{"compound": "Rh(C2H4)2Cp adsorbed on Rh(211) precovered with 7.9 O per nm²", "system": "1.78 nm² cell", "method": "rev-vdW-DF2", "shortest Rh(adsorbate)–Rh(surface) bond length [Å]": 2.80, "shortest adsorbate-to-substrate C–Rh bond distance [Å]": 2.11, "length of the longest Rh-C bond within the adsorbed species [Å]": 2.19, "d_max(C-C) within the adsorbate [Å]": 1.49}